DFT results

When V2CrCo9 in P4/mmm, tetragonal is calculated with PBEsol, the elastic constant C33 is 445.5 GPa, the elastic constant C44 is 222.3 GPa, the Poisson's ratio (Hill average) is 0.245, the longitudinal speed of sound in a polycrystal is 7.506 km/s, the transverse speed of sound in a polycrystal is 4.363 km/s and the elastic Debye temperature is 662.0 K. We ran PBEsol on LaKSeTe in R3m, rhombohedral (keeping the LaTlSeTe lattice) and found that its elastic constant C33 is 47.13 GPa, its elastic constant C44 is 22.15 GPa, its Poisson's ratio (Hill average) is 0.268, its longitudinal speed of sound in a polycrystal is 3.556 km/s, its transverse speed of sound in a polycrystal is 2.002 km/s and its elastic Debye temperature is 206.0 K. We ran r²SCAN on Cs2LuScTe4 in R-3m, rhombohedral and found that its elastic constant C33 is 61.06 GPa, its elastic constant C44 is 20.21 GPa, its Poisson's ratio (Hill average) is 0.249, its longitudinal speed of sound in a polycrystal is 3.172 km/s, its transverse speed of sound in a polycrystal is 1.834 km/s and its elastic Debye temperature is 181.3 K. When Rb2NaSbO4 in I-4, tetragonal is calculated with PBEsol, the elastic constant C33 is 27.04 GPa, the elastic constant C44 is 8.52 GPa, the Poisson's ratio (Hill average) is 0.375, the longitudinal speed of sound in a polycrystal is 3.245 km/s, the transverse speed of sound in a polycrystal is 1.450 km/s and the elastic Debye temperature is 180.4 K. We ran r²SCAN on CsNa2NbSe4 in I-42m and found that its elastic constant C33 is 24.60 GPa, its elastic constant C44 is 5.36 GPa, its Poisson's ratio (Hill average) is 0.334, its longitudinal speed of sound in a polycrystal is 2.825 km/s, its transverse speed of sound in a polycrystal is 1.412 km/s and its elastic Debye temperature is 146.5 K. When HfWN in P4/nmm is calculated with PBEsol, the elastic constant C33 is 537.4 GPa, the elastic constant C44 is 138.3 GPa, the Poisson's ratio (Hill average) is 0.263, the longitudinal speed of sound in a polycrystal is 5.616 km/s, the transverse speed of sound in a polycrystal is 3.187 km/s and the elastic Debye temperature is 448.4 K. We ran rVV10 on ordered SnS1.5Te0.5 in P3m1, trigonal and found that its elastic constant C33 is 32.48 GPa, its elastic constant C44 is 7.50 GPa and its Poisson's ratio (Hill average) is 0.310. We ran r²SCAN on Ba5Ga in P4/mmm, tetragonal and found that its elastic constant C33 is 14.93 GPa, its elastic constant C44 is 6.02 GPa, its Poisson's ratio (Hill average) is 0.289, its longitudinal speed of sound in a polycrystal is 2.153 km/s, its transverse speed of sound in a polycrystal is 1.174 km/s and its elastic Debye temperature is 102.8 K. We ran PBEsol on Li2TlAsS4 in I-42m, tetragonal and found that its elastic constant C33 is 33.88 GPa, its elastic constant C44 is 11.77 GPa, its median energy of the optical transitions is 4.872 eV, its Poisson's ratio (Hill average) is 0.301, its longitudinal speed of sound in a polycrystal is 3.523 km/s and its transverse speed of sound in a polycrystal is 1.880 km/s. When Cs2AgSnBr5Cl in I4mm, tetragonal is calculated with r²SCAN, the elastic constant C33 is 45.21 GPa, the elastic constant C44 is 10.66 GPa, the Poisson's ratio (Hill average) is 0.313, the longitudinal speed of sound in a polycrystal is 3.067 km/s, the transverse speed of sound in a polycrystal is 1.601 km/s and the elastic Debye temperature is 165.0 K. We ran r²SCAN on Li2Ta2Se3S in P3m1 and found that its elastic constant C33 is 122.1 GPa, its elastic constant C44 is 45.39 GPa, its Poisson's ratio (Hill average) is 0.218, its longitudinal speed of sound in a polycrystal is 4.470 km/s, its transverse speed of sound in a polycrystal is 2.685 km/s and its elastic Debye temperature is 340.5 K. We ran PBEsol on Al2BP2As in I-4m2, tetragonal and found that its elastic constant C33 is 184.6 GPa, its elastic constant C44 is 60.13 GPa, its Poisson's ratio (Hill average) is 0.268, its Vickers hardness (empirical estimate) is 8.055 GPa, its longitudinal speed of sound in a polycrystal is 7.364 km/s and its transverse speed of sound in a polycrystal is 4.144 km/s. We ran rev-vdW-DF2 on FeO4 in I-42m, tetragonal and found that its elastic constant C33 is 25.16 GPa, its elastic constant C44 is 6.14 GPa and its Poisson's ratio (Hill average) is 0.319. As measured, CdGeAs2 (I-42d) has a Poisson's ratio of 0.32 and a longitudinal speed of sound of 3.78 km/s. As measured, CdGeAs2 (chalcopyrite, I-42d) has a Debye temperature of 240.9 K (calorimetric, extrapolated to 0 K). We ran r²SCAN on CdGeAs2 in P-4m2, tetragonal and found that its elastic constant C33 is 97.22 GPa, its elastic constant C44 is 35.60 GPa, its Poisson's ratio (Hill average) is 0.312, its longitudinal speed of sound in a polycrystal is 4.171 km/s, its transverse speed of sound in a polycrystal is 2.181 km/s and its elastic Debye temperature is 247.0 K. When chalcopyrite-type CuPN2 is calculated with r²SCAN, the elastic constant C33 is 360.9 GPa, the elastic constant C44 is 138.4 GPa, the Poisson's ratio (Hill average) is 0.289, the longitudinal speed of sound in a polycrystal is 8.338 km/s, the transverse speed of sound in a polycrystal is 4.544 km/s and the elastic Debye temperature is 711.5 K. We ran r²SCAN on VRe7 in P4/mmm, tetragonal and found that its elastic constant C33 is 483.3 GPa, its elastic constant C44 is 187.1 GPa, its Poisson's ratio (Hill average) is 0.322, its longitudinal speed of sound in a polycrystal is 5.386 km/s, its transverse speed of sound in a polycrystal is 2.759 km/s and its elastic Debye temperature is 376.6 K. When Mn2Ir3Ge in P-3m1, trigonal (at 6 GPa) is calculated with PBEsol, the elastic constant C33 is 474.4 GPa, the elastic constant C44 is 87.23 GPa, the largest spin moment on one atom is 3.528 μB, the Poisson's ratio (Hill average) is 0.333, the longitudinal speed of sound in a polycrystal is 5.120 km/s and the transverse speed of sound in a polycrystal is 2.561 km/s. We ran r²SCAN on TiSiP in P4/nmm and found that its elastic constant C33 is 295.1 GPa, its elastic constant C44 is 54.53 GPa, its Poisson's ratio (Hill average) is 0.240, its longitudinal speed of sound in a polycrystal is 8.123 km/s, its transverse speed of sound in a polycrystal is 4.753 km/s and its elastic Debye temperature is 639.9 K. We ran rev-vdW-DF2 on VSSe in P63mc, hexagonal (remark: not the ground state; doubtful) and found that its elastic constant C33 is 50.93 GPa, its elastic constant C44 is 13.28 GPa and its Poisson's ratio (Hill average) is 0.232. We ran HSE06 on 9R-BaGeO3 and found that its elastic constant C33 is 332.2 GPa, its elastic constant C44 is 52.25 GPa, its Poisson's ratio (Hill average) is 0.257, its longitudinal speed of sound in a polycrystal is 5.829 km/s, its transverse speed of sound in a polycrystal is 3.334 km/s and its elastic Debye temperature is 469.1 K. When Ti4InN2S in P-6m2, hexagonal is calculated with HSEsol, the elastic constant C33 is 336.9 GPa, the elastic constant C44 is 131.1 GPa, the Poisson's ratio (Hill average) is 0.225, the longitudinal speed of sound in a polycrystal is 7.527 km/s, the transverse speed of sound in a polycrystal is 4.482 km/s and the elastic Debye temperature is 632.5 K. When Nb4Au3 in P6/mmm, hexagonal is calculated with HISS, the elastic constant C33 is 341.3 GPa, the elastic constant C44 is 78.01 GPa, the Poisson's ratio (Hill average) is 0.350, the longitudinal speed of sound in a polycrystal is 4.685 km/s, the transverse speed of sound in a polycrystal is 2.251 km/s and the elastic Debye temperature is 289.4 K. When CrMo3C2N2 in P3m1, trigonal is calculated with r²SCAN, the elastic constant C33 is 818.9 GPa, the elastic constant C44 is 260.3 GPa, the Poisson's ratio (Hill average) is 0.221, the longitudinal speed of sound in a polycrystal is 9.069 km/s, the transverse speed of sound in a polycrystal is 5.425 km/s and the elastic Debye temperature is 839.0 K. When CoNi5Si3 in I-4m2, tetragonal (keeping the CoPt5Si3 lattice) is calculated with PBEsol, the elastic constant C33 is 97.17 GPa, the elastic constant C44 is 42.84 GPa, the Poisson's ratio (Hill average) is 0.284, the longitudinal speed of sound in a polycrystal is 4.464 km/s, the transverse speed of sound in a polycrystal is 2.451 km/s and the elastic Debye temperature is 332.6 K. When ordered Ga0.5Al0.5Te in P-6m2, hexagonal is calculated with HSE06+D3, the elastic constant C33 is 18.10 GPa, the elastic constant C44 is 5.63 GPa and the Poisson's ratio (Hill average) is 0.226. We ran r²SCAN on Lu2MoO6 in I-42m, tetragonal and found that its elastic constant C33 is 228.6 GPa, its elastic constant C44 is 24.48 GPa, its Poisson's ratio (Hill average) is 0.374, its longitudinal speed of sound in a polycrystal is 5.131 km/s, its transverse speed of sound in a polycrystal is 2.298 km/s and its elastic Debye temperature is 323.6 K. When Hf2ScN in P63/mmc is calculated with PBEsol, the elastic constant C33 is 240.2 GPa, the elastic constant C44 is 57.61 GPa, the Poisson's ratio (Hill average) is 0.249, the longitudinal speed of sound in a polycrystal is 4.771 km/s, the transverse speed of sound in a polycrystal is 2.759 km/s and the elastic Debye temperature is 353.1 K. We ran PBEsol on Ta4Ir in I4/m, tetragonal and found that its elastic constant C33 is 344.7 GPa, its elastic constant C44 is 89.56 GPa, its Poisson's ratio (Hill average) is 0.337, its longitudinal speed of sound in a polycrystal is 4.478 km/s, its transverse speed of sound in a polycrystal is 2.221 km/s and its elastic Debye temperature is 289.7 K. When In3Cu2Co2Sb3 in P3m1, trigonal is calculated with r²SCAN, the elastic constant C33 is 125.5 GPa, the elastic constant C44 is 46.22 GPa, the Poisson's ratio (Hill average) is 0.321, the longitudinal speed of sound in a polycrystal is 4.096 km/s, the transverse speed of sound in a polycrystal is 2.102 km/s and the elastic Debye temperature is 261.2 K. When RaMnTeO6 in P312, trigonal is calculated with SCAN, the elastic constant C33 is 112.6 GPa, the elastic constant C44 is 32.36 GPa, the largest spin moment on one atom is 2.718 μB, the Poisson's ratio (Hill average) is 0.320, the longitudinal speed of sound in a polycrystal is 4.949 km/s and the transverse speed of sound in a polycrystal is 2.545 km/s. When CoRu8 in I4/mmm is calculated with PBEsol, the elastic constant C33 is 517.6 GPa, the elastic constant C44 is 258.3 GPa, the Poisson's ratio (Hill average) is 0.250, the longitudinal speed of sound in a polycrystal is 6.997 km/s, the transverse speed of sound in a polycrystal is 4.038 km/s and the elastic Debye temperature is 567.3 K. When Ga2Al4Sb3As3 in P3m1, trigonal is calculated with PBEsol, the elastic constant C33 is 128.6 GPa, the elastic constant C44 is 26.49 GPa, the Poisson's ratio (Hill average) is 0.269, the Vickers hardness (empirical estimate) is 5.003 GPa, the longitudinal speed of sound in a polycrystal is 4.835 km/s and the transverse speed of sound in a polycrystal is 2.717 km/s.